DFT results

Crystal & Space group & Method & Offset of the lowest direct bandgap above the fundamental bandgap in one-shot GW before excitonic corrections [eV] \\
\hline
NaAlVO4F & C2/c & G0W0@r²SCAN & 0.15 \\